- Si dangling bond (backed by three C) with the Si replaced by N, near the interface of SiO₂ on 4H-SiC(11-20), 0.8 Å into the 4H-SiC from interface 2: TASK (remark: one site in one model; the same calculation in HSE06 missed its lab check) transition level above valence band of 4H-SiC (+1/0) 0.71 eV, transition level above valence band of 4H-SiC (0/-2) 2.85 eV